| compound | space group | case | theory | remark | shortest B-As bond length at the As core [Å] | length of the most extended boron–arsenic bond at the arsenic core [Å] | minimum As-As bond length at the As core [Å] | largest As–As bond distance at the As core [Å] |
|---|---|---|---|---|---|---|---|---|
| BAs (boron arsenide) | F-43m | positive Frank partial dislocation, Burgers vector 1/3⟨111⟩, line along ⟨110⟩, fault plane (111), core structure: 5/7 ring, with every atom fourfold, dipole array with cores 17 Å apart | DFT (r2SCAN) | not checked against measurements; the cell has little or no gap, so it may not be converged | 1.97 | 2.36 | 2.37 | 2.56 |